Computed values

Calculations on a C substitutional on P (C_{P}) (9-fold site) in MgCo6P4 (P-6m2) (1/12 substitution) with DFT-LDA (remark: doubtful: it includes the strain energy of another functional's geometry) yield a substitution energy of 3.17 eV.